Calculated properties

Calculations on an In atom (bonded to 6 O; 3.75 Å from the defect) at an O vacancy holding one H (charge +1; as H on metal; the missing O was bonded to 1 In and 2 Zn; nearest metals Zn at 1.5 Å, Zn at 1.6 Å, In at 2.5 Å, Ga at 2.9 Å and Zn at 3.4 Å) in amorphous InGaZnO4 of low density (5.53 g/cm³) with LAK on r²SCAN geometries (remark: such values missed their lab check, which had only other elements; a learned potential made the glass) yield an indium-115 quadrupolar coupling C_Q of -170 MHz.

With r2SCAN, we obtain for an In atom (bonded to 6 O; 3.58 Å from the defect) at interstitial H (charge +1; as a hydroxyl; nearest metals In at 2.7 Å, In at 2.8 Å, In at 2.8 Å, In at 3.0 Å and In at 3.0 Å) in amorphous In-Ga oxide (In:Ga = 3:1) (remark: such values missed their lab check, which had only other elements; a learned potential made the glass; includes a lasting rearrangement of the glass; the sign means little, as η is near 1) an indium-115 quadrupolar coupling C_Q of 204 MHz and a η<sub>Q</sub> of 0.91.